Simulation summary

ScFeAl intermetallic in Imma, No. 74 was studied in r²SCAN, where its field gradient Vzz (Al) equals 1.64 ×10²¹ V/m², its field gradient's asymmetry (Al) equals 0.79, its quadrupole coupling size (Al) equals 5.82 MHz and its highest NQR line (Al) equals 1.59 MHz.